First-principles data

[DFT (PBEsol)] ordered PtGe0.5Si0.5 [Pmc21, orthorhombic], +0.8% uniaxial deformation along [100]: V/N = 15.6 Å³ per atom
[rSCAN] Ba2Si [Fm-3m], -0.75% biaxial strain in the (001) plane: energy relative to the unstrained structure = 0.875 meV/atom, mean in-plane normal stress in the tension-positive convention = -0.431 GPa
[SCAN] La2TiRuO6 [P4/mmm, tetragonal], external pressure of 4 GPa: density of states within about 0.2 eV of the Fermi energy = 0.252 states/eV per atom
[r2SCAN meta-GGA] ordered Ga0.5Al0.5N [R-3m, rhombohedral], lattice fixed to that of ScAlN2: softest optical mode frequency at q = 0 (negative if unstable) = 109.6 cm-1
[PET-OMat-S (machine-learned potential)] CoNiSi2 [Pmn21], +2% biaxial strain in the (100) plane: energy relative to the unstrained structure = 4.896 meV/atom, mean in-plane normal stress in the tension-positive convention = 3.311 GPa
[GFN1-xTB (tight binding)] NbTi3O8 [P2/m]: density of states within about 0.4 eV of the Fermi energy = 0.351 states/eV per atom, ΔE (vs. C2/m phase) = -20.37 meV/atom
[DFT (PBEsol)] NbAs (niobium arsenide) [I41md, tetragonal], biaxially strained by +3% in the (100) plane: energy relative to the unstrained structure = 22.87 meV/atom, mean in-plane normal stress in the tension-positive convention = 7.013 GPa
[PET-OMat-S (machine-learned potential)] ordered Ge0.25Si0.75 [Imm2, orthorhombic]: V/N = 21.1 Å³ per atom